Simulation summary

Q: What does r²SCAN give for the (110) surface of Ni2VGa (Fm-3m) (no spin)?
A: The surface energy is 2.0 J/m².